DFT results

Ba2N2F (space group C2/c) was studied in HSE, where its lowest optical phonon at the zone centre (negative if imaginary) equals 61.76 cm⁻¹.

TaNbRu (space group Fmmm) was studied in HSE, where its density of states within about 0.2 eV of the Fermi level equals 0.677 states/eV per atom.

Hf3CN2 (space group P-62m) (same cell size and shape as Nb3CN2) was studied in r²SCAN, where its density of states within about 0.2 eV of the Fermi level equals 0.589 states/eV per atom, its Drude plasma energy (mean over directions) equals 4.979 eV, its Drude plasma energy (in the basal plane) equals 4.447 eV, its Drude plasma energy (along c) equals 5.900 eV, its resistivity times mean free path, ρλ (mean over directions) equals 9.029 10⁻¹⁶ Ω m² and its resistivity times mean free path, ρλ (in the basal plane) equals 12.11 10⁻¹⁶ Ω m².

TaNbFe (space group Imma) was studied in GGA-PBEsol, where its volume equals 15.2 Å³/atom.